r2SCAN run on ScMgInGa in Pmmm finished: real permittivity ε′ at 633 nm = -4.9, optical dielectric constant (imaginary part, 633 nm) = 34
r2SCAN run on Ag4Ca3Zn2 in C2/m finished: elastic tensor component C46 = -1.6 GPa
r2SCAN+U+rVV10 run on Cl4K2V in I4/mmm finished: first-neighbor distance r(V–Cl) = 2.45 angstrom, first-neighbor distance r(K–Cl) = 3.05 angstrom
r2SCAN+rVV10 run on C14H12BrClOS in P1 finished: elastic tensor component C24 = 1.3 GPa, elastic tensor component C25 = -1.1 GPa, elastic tensor component C26 = 0.6 GPa, elastic tensor component C34 = -1.3 GPa, elastic tensor component C35 = 4.3 GPa, elastic tensor component C36 = 0.7 GPa
r2SCAN+rVV10 run on Ac4N2SSe2 in C2/m finished: first-neighbor distance r(Ac–N) = 2.31 angstrom, first-neighbor distance r(Ac–S) = 2.98 angstrom, first-neighbor distance r(Ac–Se) = 3.31 angstrom
r2SCAN run on Li5PuO5 in C2/m finished: E_form = -2.4 eV/atom
r2SCAN+rVV10 run on C6H8CdN10O4 in C2/c finished: effective mass of electrons = 25.00 m₀
r2SCAN run on CaMg3Y2 in P4/mmm finished: modulus of elasticity in shear = 23.0 GPa, Young's modulus (Y) = 57.2 GPa, transverse contraction ratio = 0.24, density = 2.79 g/cm^3, bulk modulus −V(∂P/∂V) = 36.9 GPa, universal anisotropic index = 2.1
HSE06 run on Ag2SSnTe3Zn in Cm finished: theoretical minimum direct band gap = 0.46 eV, theoretical band gap including spin-orbit coupling = 0.36 eV, theoretical direct band gap with SOC = 0.36 eV
r2SCAN run on MgRh5Zn6 in Immm finished: R at λ = 450 nm = 52 %, R at λ = 550 nm = 57 %, R at λ = 633 nm = 60 %, R at λ = 650 nm = 60 %
r2SCAN+rVV10 run on C11H11FO2 in P21 finished: F 2p electron count per atom (filled states) = 5.3, VBM-referenced center of mass of the occupied F 2p partial DOS = -6.02 eV
r2SCAN run on cubic O7P2Ti in Pa-3 finished: Vzz at the Ti nucleus = 0.006 ×10²¹ V/m², EFG asymmetry (Ti) = 0.00, magnitude of e²qQ/h at the Ti site = 0.037 MHz, maximum titanium nuclear quadrupole resonance (NQR) frequency = 0.008 MHz, Vzz at the P nucleus = 5.30 ×10²¹ V/m², EFG asymmetry (P) = 0.00
r2SCAN+rVV10 run on K3SbS4 in I-43m finished: VBM-referenced center of mass of the occupied S 3p partial DOS = -1.18 eV
r2SCAN run on Os4Si14Y5 in P21/c finished: maximum ρλ over the transport axes = 74.0 ×10⁻¹⁶ Ω m²
r2SCAN run on AgAu2Zn5 in I4/mmm finished: cell volume per atom = 15 Å³ per atom
r2SCAN+rVV10 run on GeKRbSSe2 in C2/m finished: electron effective mass along b = 0.81 m₀, electron m* at 21° relative to the a–b plane normal = 0.83 m₀, conduction-band effective mass along the [10−1] axis = 1.8 m₀